optB88-vdW run on Ta₂WNbC₄ (space group Cmmm) finished: E_f = -0.47 eV atom⁻¹
r2SCAN+D3(BJ) run on CuAgGe₄P₆ (space group Cm) finished: density of states N(E) averaged over approximately E_F ± 0.4 eV = 0.104 states/eV per atom